First-principles data

Ga6SnTe10 [C2] by r2SCAN+rVV10 => nearest neighbours (Ga–Te) 2.57 Å, nearest neighbours (Sn–Te) 3.14 Å
NpKF6 [R-3m] by r2SCAN+U => energy above hull 8 meV/atom, density 3.10 g/cm³
LaAt4 [P-1] by r2SCAN+rVV10 => volume 46.0 Å³/atom
VAgSrO4 [P2_1/m] by DFT-HSE06 => computed band gap 4.03 eV